formula, symmetry, system, measured, functional, remark, enthalpy of formation [eV per atom]
SnGaCa, "P63/mmc, #194", -, -, r2SCAN meta-GGA, -, -0.59
In3ScS6, "R32, #155", "R32 chemical order, 38% hetero-pairs", -, vdW-DF-cx, doubtful: it includes the strain energy of another functional's geometry, -1.12
TaN, "P63/mmc, #194", -, TaN (phase not stated): formation enthalpy -58.2 kcal/mol (298 K), PET-OMat-S (machine-learned potential), -, -0.91
CuP2WSe6, "C2, #5", -, -, rev-vdW-DF2, "doubtful: a missing or small moment may come from starting with too little spin, or none", -0.02